Simulation summary

| formula | space group | case | functional | remark | result | measured |
|---|---|---|---|---|---|---|
| full-Heusler Co<sub>2</sub>MnGa | - | - | DFT (r2SCAN) | - | density of states N(E) averaged over approximately E<sub>F</sub> ± 0.4 eV 0.767 states/eV per atom; spin polarisation in the vicinity of the Fermi level 12.00 %; largest atomic spin magnetic moment 3.002 μ_B | ordered moment 3 μB (L21, for Mn) |
| YZn<sub>2</sub>Al<sub>2</sub> | I4/mmm, #139 | Ne<sub>i</sub><sup>0</sup> defect, 25 atoms/cell | vdW-DF3-opt2 | - | density of states N(E) averaged over approximately E<sub>F</sub> ± 0.4 eV 0.282 states/eV per atom | - |
| In<sub>5</sub>Sn<sub>2</sub> | C2/m, #12 | Va<sub>Sn</sub><sup>0</sup> defect, 28 atoms/cell | DFT (r2SCAN) | - | density of states N(E) averaged over approximately E<sub>F</sub> ± 0.4 eV 0.451 states/eV per atom | - |
| Sr<sub>2</sub>CuO<sub>3</sub> | Immm, #71 | Cd<sub>Sr</sub> defect, 1 of 10 replaced | vdW-DF-C09 | - | density of states N(E) averaged over approximately E<sub>F</sub> ± 0.4 eV 0.129 states/eV per atom | - |
| ScCo<sub>2</sub>C | P6<sub>2</sub>22, #180 | Va<sub>Co</sub><sup>0</sup> defect, 36 atoms/cell | HISS | - | density of states N(E) averaged over approximately E<sub>F</sub> ± 0.4 eV 0.360 states/eV per atom | - |
| Ni<sub>3</sub>AgCu<sub>2</sub>Sn<sub>2</sub> | P-4m2, #115 | Zn<sub>Ag</sub> defect, 1 of 4 replaced | SCAN+rVV10 | - | density of states N(E) averaged over approximately E<sub>F</sub> ± 0.4 eV 0.494 states/eV per atom | - |
| La<sub>3</sub>PdAl<sub>3</sub>Si<sub>2</sub> | P31m, #157 | Cu<sub>Si</sub> defect, 1 of 12 replaced | optB86b-vdW | - | density of states N(E) averaged over approximately E<sub>F</sub> ± 0.4 eV 0.516 states/eV per atom | - |
| Sc6SiSe3S2 | C2/m | - | hybrid DFT (HSE06) | - | density of states N(E) averaged over approximately E<sub>F</sub> ± 0.4 eV 0.353 states/eV per atom | - |
| ZrRuGe | Pnma, #62 | - | MS-PBEl | doubtful: the average over energy may be far from the value at the Fermi level itself, and can even change the other way | density of states N(E) averaged over approximately E<sub>F</sub> ± 0.4 eV 0.450 states/eV per atom | - |
| Ba<sub>2</sub>Ir<sub>2</sub>BGe<sub>2</sub> | C2/m, #12 | - | hybrid DFT (HSE06) | - | density of states N(E) averaged over approximately E<sub>F</sub> ± 0.4 eV 0.285 states/eV per atom | - |
| UGa<sub>3</sub> | Pm-3m, #221 | - | HSE12s | - | density of states N(E) averaged over approximately E<sub>F</sub> ± 0.4 eV 0.306 states/eV per atom; largest atomic spin magnetic moment 2.338 μ_B | ordered moment 0.95 μB (Cu3Au type, for U, 27 K, neutron diffraction) |
| Mn3Si | Pmmn | neutral Mn vacancy (site 1 of 2), 32-atom cell | DFT-PBEsol | doubtful | density of states N(E) averaged over approximately E<sub>F</sub> ± 0.4 eV 1.070 states/eV per atom; spin polarisation in the vicinity of the Fermi level 4.47 %; total magnetic moment per cell 1.627 μ_B; largest atomic spin magnetic moment 1.783 μ_B | - |
| PdF3 | P321 | - | vdW-DF-cx | doubtful: it relaxed to a cell whose proportions differ from the given one's by over 8% | density of states N(E) averaged over approximately E<sub>F</sub> ± 0.4 eV 0.509 states/eV per atom | - |
| Hf3Zr2C2N3 | C2/m | Bi substituting for Hf (next to 3 C and 3 N), 1 in 9 | DFT (LDA) | - | density of states N(E) averaged over approximately E<sub>F</sub> ± 0.4 eV 0.233 states/eV per atom | - |
| Sn<sub>2</sub>Pt<sub>3</sub>S<sub>2</sub>Se<sub>8</sub> | P3m1, #156 | Sn<sub>Se</sub><sup>0</sup> defect (site 1 of 8), 45 atoms/cell | rVV10 | - | density of states N(E) averaged over approximately E<sub>F</sub> ± 0.4 eV 0.280 states/eV per atom | - |
| Ir<sub>6</sub>InAl | P4/mmm, #123 | Ir<sub>Al</sub><sup>0</sup> defect, 32 atoms/cell | DFT-PBEsol | - | density of states N(E) averaged over approximately E<sub>F</sub> ± 0.4 eV 0.892 states/eV per atom | - |
| Ni<sub>3</sub>Cu<sub>4</sub> | R3m, #160 | Ag<sub>Cu</sub> defect (site 1 of 4), 6.25% Ag-doped | DFT (r2SCAN) | - | density of states N(E) averaged over approximately E<sub>F</sub> ± 0.4 eV 0.708 states/eV per atom; spin polarisation in the vicinity of the Fermi level -52.32 %; total magnetic moment per cell 7.284 μ_B; largest atomic spin magnetic moment 0.767 μ_B | - |
| Ba<sub>4</sub>O<sub>3</sub> | R-3m, #166 | K<sub>Ba</sub> defect (3-fold site), 1 of 16 replaced | hybrid DFT (HSE06) | - | density of states N(E) averaged over approximately E<sub>F</sub> ± 0.4 eV 0.287 states/eV per atom | - |
| HfZrC | P3m1 | N substituting for C, 1 in 9 | OFR2 | - | density of states N(E) averaged over approximately E<sub>F</sub> ± 0.4 eV 0.752 states/eV per atom | - |
| C38-type MnAlGe | - | Co<sub>Al</sub> defect, 1 of 8 replaced | DFT (r2SCAN) | - | density of states N(E) averaged over approximately E<sub>F</sub> ± 0.4 eV 0.367 states/eV per atom; spin polarisation in the vicinity of the Fermi level 14.64 %; total magnetic moment per cell 20.11 μ_B; largest atomic spin magnetic moment 2.623 μ_B | - |
| NiSi | Pmmn, #59 | Mg<sub>Ni</sub> defect, 1 of 16 replaced | DFT (r2SCAN) | - | density of states N(E) averaged over approximately E<sub>F</sub> ± 0.4 eV 0.326 states/eV per atom | - |
| AgSn2 | I4/mmm | neutral Sn vacancy, 27-atom cell | BEEF-vdW | - | density of states N(E) averaged over approximately E<sub>F</sub> ± 0.4 eV 0.417 states/eV per atom | - |
| PtTe | R-3m, #166 | Sn<sub>Pt</sub> defect, 1 of 14 replaced | rVV10 | - | density of states N(E) averaged over approximately E<sub>F</sub> ± 0.4 eV 0.520 states/eV per atom | - |
| hexagonal Laves phase ZrV<sub>2</sub> | - | Mo<sub>V</sub> defect (site 2 of 2), 1 of 24 replaced | r2SCAN+D3(BJ) | - | density of states N(E) averaged over approximately E<sub>F</sub> ± 0.4 eV 1.492 states/eV per atom | - |